1. ordered In0.25Ga0.75N (P3m1), neutral missing nitrogen atom (V_N) (site 1 of 4), vs. pure elements, 32 atoms/cell: SevenNet-0 (machine-learned potential) ΔE_f 3.63 eV
2. HfNbNO3 (P21), (100) surface, 5.0 Å film: PBEsol EA 4.68 eV